r2SCAN with half a core hole predicts that an O atom (neighbours Ga at 1.86 Å (which has 5 O), Ga at 1.88 Å (4 O), In at 2.31 Å (4 O), In at 2.42 Å (6 O); 3.77 Å from the defect) at an O vacancy (charge 0; the missing O was bonded to 3 In and 1 Zn; nearest metals In at 1.7 Å, Zn at 1.7 Å, In at 2.3 Å, In at 2.6 Å and Ga at 3.6 Å) in am-InGaZnO4 (remark: such values missed their lab check; a learned potential made the glass) has a ΔE_onset (O K-edge XAS, relative to the same atom without the defect) of -0.13 eV and an O K-edge absorption centroid shift relative to the same atom without the defect of -0.15 eV.